TiSSe, isolated sheet, cell parameters taken from MoSSe | PW91 (remark: doubtful) | E_vac − E_VBM: 5.8 eV